DFT results

* Ti2HfO5 [Cm], +2.4% biaxial strain in the (001) plane: DFT (r2SCAN) V/N 12.1 Å^3/atom
* CoPtNi [P3m1]: PW91 total magnetic moment per atom 0.91 μB/atom
* AuBa₂SbSe₄ [Pmmm, no. 47]: DFT (r2SCAN) E_form -1.05 eV/atom
* Ga₄InP₅ [I4̄m2, no. 119]: GFN1-xTB (tight binding) arithmetic mean of the Voigt and Reuss shear moduli 37.65 GPa, Young's modulus E in the Hill approximation 96.11 GPa, elastic tensor component C11 128.0 GPa, elastic tensor component C12 31.39 GPa, elastic tensor component C13 54.63 GPa, elastic tensor component C33 107.5 GPa